Calculated properties

- Al2BP2As in P3m1, (11-20) surface, 5.5 Å film: HSE06 calculated band gap 0.23 eV
- palladium (Pd) in R-3m, (0001) surface, 13.6 Å thick film: HSE06 calculated band gap 0.00 eV; vs observed: bulk Pd (phase not stated): band gap 0 eV (a metal, no gap)
- MgGa5 in C2/m, (110) surface, 11.0 Å film: HSE06 calculated band gap 0.00 eV
- Cu2Sb3(11-20) surface in R-3c, 14.0 Å thick film: HSE06 calculated band gap 0.00 eV
- Mg4MnCd3S4Te4 in Cm: r²SCAN calculated band gap 1.78 eV
- GeSi3C in R-3m: HSE06 calculated band gap 0.00 eV
- Y3AgZn2(110) surface in P4/mmm, 5.0 Å thick film: HSE06 calculated band gap 0.00 eV
- zirconium diboride (ZrB2), film with its surfaces parallel to the (10-11) planes, t ≈ 13 Å, outermost Zr atoms replaced with Ti: v2-sregTM calculated band gap 0.00 eV
- HfMnAu4 in P4/mmm: MS-B86bl calculated band gap 0.00 eV
- Sr2PdGe2 in C2/m, (010) surface, 8.8 Å film: HSE06 calculated band gap 0.00 eV
- BaCuBi(11-20) surface in P-6m2, 6.9 Å thick film: HSE06 calculated band gap 0.39 eV
- Al3B2As5(100) surface in Imm2, 3.7 Å thick film: PBEsol calculated band gap 1.38 eV
- Sc2CuGa3 in P3m1: r2SCAN+D3(BJ)-ATM calculated band gap 0.00 eV
- Ti10Sn7(10-11) surface in P-31m, 8.7 Å thick film: HSE06 calculated band gap 0.00 eV
- Pd4AuZn5 in P4/mmm, (110) surface, 6.1 Å film: HSE06 calculated band gap 0.00 eV
- Co2FeNi6 in P-1: HSE06 calculated band gap 0.00 eV